Crystal, Symmetry, Case, Method, Result
tetragonal B3P2As, I-4m2, +0.5% uniaxial strain along [100], MACE-MPA-0+D3(BJ) (machine-learned potential), lowest optical phonon at the zone centre (negative if imaginary) 192.4 cm⁻¹
LaScO3, P3m1, at 2 GPa, PBEsol, electron effective mass 1.02 electron masses
trigonal ZrSi7C4Ge4, P3m1, -, PBEsol, density 4.393 g/cm³; mean distance to the nearest neighbour 2.077 Å; lattice constant a 3.231 Å; lattice constant c 26.19 Å; mean distance from the Zr site to its 10 nearest neighbours 3.055 Å
wurtzite MgO, P63mc, -3% biaxial strain in the (11-20) plane, vdW-DF, "energy relative to the unstrained cell 9.958 meV/atom; mean in-plane stress, positive in tension -3.995 GPa"